## Mo5S6Se4 (space group Cm, no. 8)
HSE06+D3(BJ) results
computed smallest direct gap: 2.028 eV
hole mass (harmonic mean over directions): 0.749 m_e

## 3R-tungsten(IV) sulfide, shear strain of +3% between the [1-100] and [11-20] directions
rev-vdW-DF2 results
computed smallest direct gap: 1.864 eV
expt.: unstrained WS2 (3R, R3m): smallest direct gap = 2.06 eV (77 K, A exciton transition energy, exciton binding not added)

## NaGeSb (space group P6_3mc, no. 186), (0001)-plane biaxial strain: +2%, cell clamped out of plane
GW (G₀W₀@HSE06) results
computed smallest direct gap: 0.669 eV

## wurtzite ZnS (space group P63mc), +2.25% uniaxial strain along [1-100]
HSE06 results
computed smallest direct gap: 3.215 eV
expt.: unstrained ZnS (2H, P63mc): band gap = 3.91 eV (2 K, gap at Gamma)